Ta2Nb2CN3 (P4/mmm), at 8 GPa
functional: revTPSS
DOS near E_F (about ±0.2 eV): 0.453 states/eV per atom

Ni3Au2Cd3 (Pmmm)
functional: PBEsol
remark: doubtful
DOS near E_F (about ±0.2 eV): 0.422 states/eV per atom

PdNi3Ge2Si2 (Pm, #6)
functional: SevenNet-l3i5 (machine-learned potential)
formation enthalpy: -0.42 eV atom⁻¹

rock-salt TiN (Fm-3m), +2.25% biaxial strain in the (001) plane
functional: PBE
DOS near E_F (about ±0.2 eV): 0.449 states/eV per atom
mean magnitude of the group velocity on the Fermi surface: 6.699 10⁵ m/s
E(ε) − E(0): 17.47 meV/atom
mean in-plane stress σ_∥ (positive = tensile): 12.65 GPa

BIn2N3 (P3m1, #156)
functional: MACE-MPA-0 (machine-learned potential)
formation enthalpy: 0.23 eV atom⁻¹

IrNiCu2 (P4mm, #99)
functional: PBE
cell volume per atom: 12.4 Å³/atom

Sc2MnSiN4 (P-6m2)
functional: PBE
formation enthalpy: -0.76 eV atom⁻¹

SrPbSn2O6 (P4/mmm, #123)
functional: MACE-MPA-0 (machine-learned potential)
Hill shear modulus: 81.78 GPa
VRH Young's modulus: 205.5 GPa
elastic stiffness coefficient c11: 260.8 GPa
elastic stiffness coefficient c12: 80.31 GPa
elastic stiffness coefficient c13: 80.13 GPa
elastic stiffness coefficient c33: 262.9 GPa

MoReS6 (P4/m, #83), at 8 GPa
functional: PBEsol
a-axis lattice constant: 5.842 angstrom
c: 4.481 angstrom
crystallographic density D_x: 5.152 g/cm3
avg. NN distance r_NN: 2.150 angstrom
shortest Mo nearest-neighbour distance: 2.241 angstrom
longest Mo–neighbour distance in the first coordination sphere: 2.308 angstrom

Cs3Bi (Fm-3m), at 2 GPa
functional: GW (G₀W₀@PBE)
calculated energy band gap: 1.47 eV
observed: Cs3Bi (phase not stated) at ambient pressure: band gap = 0.5 eV

Fe7Co (Immm, #71), +0.5% biaxial strain in the (001) plane
functional: MEAM (force field)
E(ε) − E(0): 0.653 meV/atom
mean in-plane stress σ_∥ (positive = tensile): 1.776 GPa

Nb2SnS (Imm2, #44)
functional: revTPSS
DOS near E_F (about ±0.2 eV): 0.409 states/eV per atom
mean magnitude of the group velocity on the Fermi surface: 3.503 10⁵ m/s